formula & symmetry & case & theory & remark & highest-frequency Γ mode without LO–TO splitting [cm^-1] \\
\hline
trigonal MgZn$_{3}$O$_{4}$ & P3m1 & uniaxial [0001] strain of -2% & GGA-PBEsol & without LO-TO splitting & 583 \\
rhombohedral Sc$_{2}$AlGaO$_{6}$ & R3 & - & PET-OMat-S (machine-learned potential) & without LO-TO splitting & 657 \\
cubic ZnAlC & F-43m & - & GGA-PBEsol & without LO-TO splitting & 270 \\
monoclinic AsPS$_{3}$ & C2/m & at the lattice parameters of AsPSe$_{3}$ & PET-OMAD-S+D3(BJ) (machine-learned potential) & without LO-TO splitting & 454 \\